Simulation summary

| crystal | case | theory | remark | result |
|---|---|---|---|---|
| the reaction SiH2I2* → SiHI2* + H* on Si-terminated C54-TiSi2(111) precovered with 10.3 Cl per nm² | 1.36 nm² cell | optB88-vdW//rev-vdW-DF2 | the same calculation in rev-vdW-DF2 missed its lab check on clean surfaces' barriers; the surface itself rearranges; the layer rearranges into a lower form than its reference; the layer has a lower arrangement that the search missed; counts from the reactant's rearranged layer; may include a further rebuilding of the surface; the barrier may be too low, as DFT didn't follow the whole path | Ea from the adsorbed reactant 1.70 eV |
| reaction Rh(acac)(cod)* → Rh(acac)* + cod* on Rh(111) precovered with 4.5 C2H5 per nm² | 1.57 nm² cell, acac: acetylacetonate, cod: 1,5-cyclooctadiene | optB88-vdW//rev-vdW-DF2 | the same calculation in rev-vdW-DF2 missed its lab check on clean surfaces' barriers | Ea from the adsorbed reactant 2.57 eV; apparent activation energy relative to the gas-phase reactant 1.49 eV |
| reaction MoH2Cp2* → MoH2(Cp)* + (Cp)* on Mo(110) precovered with 1.1 (Cp) per nm² | 1.75 nm² cell | r2SCAN+rVV10//rev-vdW-DF2 | the same calculation in rev-vdW-DF2 missed its lab check on clean surfaces' barriers; an adsorbate's ring lies on the surface, and has nearly left its metal; it may split as it lands | Ea from the adsorbed reactant 0.21 eV |
| H2* → 2 H* on N-precovered Ir(111) (5.8 N/nm²) | 1.03 nm² cell | optB88-vdW//rev-vdW-DF2 | the same calculation in rev-vdW-DF2 missed its lab check on clean surfaces' barriers; a stray imaginary mode, so a lower structure may lie near; the saddle is mainly another motion than the bond's breaking | Ea from the adsorbed reactant 0.04 eV |